At the PBEsol level, a sheet of WVSe2Te2 (+6% uniaxial strain along a shortest lattice vector, other dimensions held) (remark: doubtful) shows a longest distance from W to its first shell of neighbours of 2.843 Å.

According to PBE+D3(BJ), orthorhombic W2MoVS8 (space group Pmm2, orthorhombic) (+1.5% biaxial strain parallel to (010)) has a longest distance from W to its first shell of neighbours of 2.413 Å and a strain normal to the (010) plane of -0.451 %.

At the PBE level, orthorhombic TaWMo (space group Fmm2, orthorhombic) (+3% biaxial strain parallel to (001)) shows a longest distance from W to its first shell of neighbours of 2.884 Å and a strain normal to the (001) plane of -2.695 %.

According to PBE+D3(BJ), W2MoReS8 (space group Imm2) (-2.4% uniaxial strain along [100]) has a longest distance from W to its first shell of neighbours of 2.416 Å and a mean transverse strain of 0.514 %.

According to r2SCAN+rVV10, WMo3Se8 (space group Pmm2) (-0.75% biaxial strain in the (010) plane) has a longest distance from W to its first shell of neighbours of 2.529 Å.

At the PBE+D3(BJ) level, W2SSe3 (space group Pmn21) (-2.25% biaxial strain in the (001) plane) shows a longest distance from W to its first shell of neighbours of 2.527 Å and a strain normal to the (001) plane of 0.880 %.

According to PBE+D3(BJ), orthorhombic ordered W0.75Mo0.25SSe (space group Pmm2, orthorhombic) (+2% biaxial strain parallel to (010)) has a longest distance from W to its first shell of neighbours of 2.534 Å and a strain normal to the (010) plane of -0.690 %.

At the r2SCAN level, W3Re (space group Immm) (-0.8% uniaxial strain along [010]) shows a longest distance from W to its first shell of neighbours of 2.755 Å and a mean transverse strain of 0.237 %.

At the PBE level, monoclinic ordered W0.125Mo0.875N (space group Cm, monoclinic) (pressurized to 9 GPa) shows a longest distance from W to its first shell of neighbours of 2.164 Å and a change in volume of -2.563 %.

According to PBEsol, monoclinic Hf4ZrW3C8 (space group Cm, monoclinic) (+1.2% biaxial strain parallel to (001)) has a longest distance from W to its first shell of neighbours of 2.358 Å and a strain normal to the (001) plane of -0.775 %.

At the PBE level, orthorhombic TiW (space group Cmmm, orthorhombic) (+0.8% biaxial strain parallel to (010)) shows a longest distance from W to its first shell of neighbours of 2.770 Å and a strain normal to the (010) plane of -0.706 %.

According to r2SCAN+D3(BJ), NbMoReWS8 (space group Pmm2) (+1% biaxial strain in the (010) plane) has a longest distance from W to its first shell of neighbours of 2.420 Å and a strain normal to the (010) plane of -0.120 %.

At the PBEsol level, orthorhombic NbW5 (space group Cmmm, orthorhombic) (pressurized to 3 GPa) shows a longest distance from W to its first shell of neighbours of 3.204 Å and a change in volume of -0.994 %.

According to PBEsol, orthorhombic Ta2WMo2 (space group Fmmm, orthorhombic) (+1.5% biaxial strain parallel to (001)) has a longest distance from W to its first shell of neighbours of 2.823 Å and a strain normal to the (001) plane of -1.422 %.

According to PBEsol, orthorhombic WTiO4 (space group Cmmm, orthorhombic) (+1.6% uniaxial strain parallel to [010]) has a longest distance from W to its first shell of neighbours of 2.027 Å and a mean transverse strain of -0.282 %.

According to PBEsol, orthorhombic WRe (space group Cmmm, orthorhombic) has a longest distance from W to its first shell of neighbours of 2.710 Å.

At the r2SCAN level, orthorhombic WO3 (space group Cmcm, orthorhombic) (+3.6% uniaxial strain parallel to [001]) shows a longest distance from W to its first shell of neighbours of 2.053 Å and a mean transverse strain of -0.936 %.

At the rev-vdW-DF2 level, orthorhombic ordered W0.25Mo0.75Te2 (space group Imm2, orthorhombic) (-1% uniaxial strain parallel to [100]) shows a longest distance from W to its first shell of neighbours of 2.736 Å and a mean transverse strain of 0.194 %.

According to LDA, orthorhombic ordered W0.5Mo0.5O3 (space group Imma, orthorhombic) (+3.6% uniaxial strain parallel to [001]) has a longest distance from W to its first shell of neighbours of 1.887 Å and a mean transverse strain of -0.593 %.

At the r2SCAN level, monoclinic W2Mo5 (space group C2/m, monoclinic) (pressurized to 7.5 GPa) shows a longest distance from W to its first shell of neighbours of 2.720 Å and a change in volume of -2.470 %.